First-principles data

- trigonal Mg2Zn6S5Se3 in P3m1, Ga_Zn center (site 3 of 6), 1 in 18: HSE06 (remark: doubtful) cell spin magnetic moment 0.500 μB, largest single-site spin moment (m_max) 0.169 μB
- monoclinic LiInP2O7 in P21, Sn_In center, 1 in 4: LAK cell spin magnetic moment 1 μB, largest single-site spin moment (m_max) 0.418 μB
- monoclinic Ac2ZnMnO6 in C2/m, neutral F_i center, 30-atom cell: r2SCAN+rVV10 cell spin magnetic moment 8 μB, largest single-site spin moment (m_max) 2.602 μB
- Mg3S2Se in Immm, As substituting for S, 1 in 18: GGA-PBEsol cell spin magnetic moment 1 μB, largest single-site spin moment (m_max) 0.341 μB
- tetragonal Sc2GaAlN4 in I-4, neutral V_Al center, 32-atom cell: GGA-PBEsol cell spin magnetic moment 1 μB, largest single-site spin moment (m_max) 0.166 μB
- triclinic HgGaAlS3Se in P1, Sb_Hg center, 1 in 5: GGA-PBEsol cell spin magnetic moment 1 μB, largest single-site spin moment (m_max) 0.259 μB
- monoclinic Ga2AlP3 in Cm, neutral V_Al center (site 1 of 2), 36-atom cell: AM05 (remark: doubtful: the moment doesn't fit the electron count, so bands are partly filled on this k-mesh) cell spin magnetic moment 1.278 μB, largest single-site spin moment (m_max) 0.198 μB
- Ca2MnI6, Te_I center in a sheet, 1 in 24: r2SCAN+rVV10 cell spin magnetic moment 19 μB, largest single-site spin moment (m_max) 4.662 μB
- orthorhombic KNa2BO3 in Pmmn, Sr_Na center, 1 in 8: r²SCAN (remark: doubtful) cell spin magnetic moment 0.088 μB, largest single-site spin moment (m_max) 0.002 μB
- tetragonal Cs2TeI4 in I4/mmm, Bi_Te center, 1 in 4: optB88-vdW cell spin magnetic moment 1 μB, largest single-site spin moment (m_max) 0.788 μB
- cubic MgCeNi4 in F-43m, Fe_Ni center, 1 in 32: GGA-PBEsol (remark: doubtful: the moment doesn't fit the electron count, so bands are partly filled on this k-mesh) cell spin magnetic moment 2.723 μB, largest single-site spin moment (m_max) 2.034 μB
- rhombohedral SiO2 in R-3, Ga_Si center, 16.7% Ga: TASK cell spin magnetic moment 1 μB, largest single-site spin moment (m_max) 0.401 μB
- orthorhombic perovskite ScAlO3, Mo_Al center, 1 in 8: r²SCAN cell spin magnetic moment 3 μB
- RbNa2AuO2 in Pnnm, Ca substituting for Na, 1 in 16: HSE06 (remark: doubtful) cell spin magnetic moment 1 μB
- rhombohedral CrGaB2O6 in R-3, neutral V_B center, 40-atom cell: GGA-PBEsol cell spin magnetic moment 9.001 μB, largest single-site spin moment (m_max) 2.747 μB
- cubic RbKNaSb in F-43m, Sn_Sb center, 1 in 8: ωB97X cell spin magnetic moment 1 μB, largest single-site spin moment (m_max) 0.251 μB
- monoclinic AcYTl2Se4 in P2/m, neutral Y_Tl center (site 1 of 2), 32-atom cell: LDA cell spin magnetic moment 0.000 μB, largest single-site spin moment (m_max) 0.000 μB
- tetragonal Cs2TlCl5 in I4mm, neutral V_Cl center (1-fold site), 32-atom cell: BEEF-vdW cell spin magnetic moment 0.999 μB, largest single-site spin moment (m_max) 0.251 μB
- MgZnAl4O8 in R3m, neutral Al vacancy (4-fold site), 56-atom cell: r²SCAN cell spin magnetic moment 2.998 μB, largest single-site spin moment (m_max) 0.253 μB
- triclinic CaGe2O5 in P-1, Mo_Ge center (site 2 of 3), 1 in 12: r2SCAN+rVV10 cell spin magnetic moment 2 μB, largest single-site spin moment (m_max) 1.178 μB
- monoclinic CsAlTe2 in C2, Sb_Te center (4-fold site), 1 in 16: GGA-PBEsol cell spin magnetic moment 1 μB, largest single-site spin moment (m_max) 0.319 μB
- scheelite-type SrCrO4, vanadium replacing Cr, 25% V: r2SCAN+rVV10 cell spin magnetic moment 1 μB, largest single-site spin moment (m_max) 0.212 μB
- orthorhombic RbFeS2 in Immm, Ni_Fe center, 1 in 8: r²SCAN cell spin magnetic moment 2 μB, largest single-site spin moment (m_max) 3.320 μB
- ilmenite NiTiO3 in R-3, Sc substituting for Ti, 1 in 8: r2SCAN+rVV10 (remark: not the ground state) cell spin magnetic moment 15 μB, largest single-site spin moment (m_max) 1.639 μB